First-principles data

monoclinic HfO2, F_O-Sc_Hf associate, energetically preferred configuration in each charge state by HSE06 hybrid DFT (remark: the supercell may bias an open shell's anisotropy; not checked against measurements) -> rate of change of the formation energy with equibiaxial tensile strain in (001), charge +1, Fermi level at the top of the valence band -5 meV/%, dE^f/dε under [100] uniaxial tension, charge state +1, E_F = E_V 2 meV/%
corundum (Al2O3), Ca_Al-V_O associate, energetically preferred configuration in each charge state by r2SCAN meta-GGA (remark: the supercell may bias an open shell's anisotropy; not checked against measurements) -> biaxial strain coefficient of the formation energy, (001) plane, tensile strain positive, charge state q = 0 -279 meV/%, minimum ∂E_form/∂ε over orientations, uniaxial tension along [100] with lateral relaxation, charge state 0 -117 meV/%, strain sensitivity of the defect formation energy under [100] uniaxial tensile stress, signed maximum over orientations (q = 0) -72 meV/%
β-Ga2O3 [C2/m], Fe on Ga's site next to interstitial H, in its lowest form at each charge by r2SCAN meta-GGA (remark: the supercell may bias an open shell's anisotropy; not checked against measurements) -> rate of change of the formation energy with equibiaxial tensile strain in (001), charge +1, Fermi level at the top of the valence band -60 meV/%, dE^f/dε under [100] uniaxial tension, charge state +1, E_F = E_V -16 meV/%
β-Si3N4, Mg_Si-P_Si associate, energetically preferred configuration in each charge state by DD-r²SCAN (remark: the supercell may bias an open shell's anisotropy; not checked against measurements) -> biaxial strain coefficient of the formation energy, (001) plane, tensile strain positive, charge state q = 0 -157 meV/%, minimum ∂E_form/∂ε over orientations, uniaxial tension along [100] with lateral relaxation, charge state 0 -76 meV/%, strain sensitivity of the defect formation energy under [100] uniaxial tensile stress, signed maximum over orientations (q = 0) -11 meV/%